DFT results

At the GGA-PBE level, the (112̄0) facet of hexagonal IrRu (P6̄m2) (8.1 Å thick) shows an electronic density of states near the Fermi level (within about 0.2 eV) of 1.508 states/eV per atom.
According to GGA-PBE, the (010) facet of orthorhombic TiHf₂N₃ (Immm) (6.7 Å thick) has a mean nearest-neighbor separation of 2.160 Å, a distance between the top and bottom atomic planes of the slab of 4.661 Å and a shortest interatomic contact of 2.037 Å.
At the GGA-PBE level, tetragonal Hf₂MgN₃I (P4/mmm) (remark: doubtful) shows an electronic density of states near the Fermi level (within about 0.4 eV) of 0.219 states/eV per atom.
According to r²SCAN, the (001) facet of molybdenum (Mo) (9.4 Å thick) has a work function φ of 3.78 eV. Measurements on the (001) surface of Mo (Im-3m) find a work function of 4.53 eV (bcc, single crystal, (001) face).
According to GGA-PBE, the (100) surface of Ti2SiGe (C2/m) (8.7 Å film) has an electronic density of states near the Fermi level (within about 0.2 eV) of 0.756 states/eV per atom.
According to GFN1-xTB (tight binding), Al(C) in tetragonal Ge₅C (I4̄m2) (1 in every 5 substituted) has an electronic density of states near the Fermi level (within about 0.4 eV) of 0.158 states/eV per atom.
At the GGA-PBE level, cubic PbSnSr₆O₂ (Fm3̄m) shows a K0 of 43 GPa.
According to RPBE, orthorhombic silicon carbide (SiC) (Imm2) (with +2.25% equibiaxial strain applied parallel to (110)) has a calculated widest band gap in the vicinity of the Fermi level of 1.257 eV and a calculated energy of the lowest unoccupied state relative to the highest occupied state of 1.257 eV. In experiments on unstrained SiC (6H, P63mc), the band gap is 2.9 eV (300 K, indirect).
According to MACE-MPA-0 (machine-learned potential), RbH2CdOI3 (Cc) has an atomic volume of 34.2 Å^3/atom.
At the r²SCAN level, the (101̄0) facet of rhombohedral AuPt (R3̄m) (5.7 Å thick) shows an electronic density of states near the Fermi level (within about 0.2 eV) of 0.948 states/eV per atom.
According to GGA-PBE, the (112̄0) facet of rhombohedral Li₂Na₂TeSe (R3m) (4.7 Å thick) has an ionization potential of 4.16 eV.
According to LDA, CsTlSnCl6 (F-43m) has a θD from elastic constants of 195.9 K.
At the GGA-PBEsol level, the (112̄0) facet of rhombohedral AlTlSSe (R3m) (5.5 Å thick) shows a CBM depth below vacuum of 3.42 eV.
At the RPBE level, the (100) facet of tetragonal Al₄Ba (I4/mmm) (9.2 Å thick) shows a calculated electronic band gap of 0.00 eV.
At the WC level, Zr3SnC4 (P-43m) shows an electron effective mass of 0.30 m_e.
According to GGA-PBEsol, Sn substituting for Ge (4-fold site) in LaRhGe3 (I4mm) (1 in 15) has an electronic density of states near the Fermi level (within about 0.4 eV) of 0.322 states/eV per atom.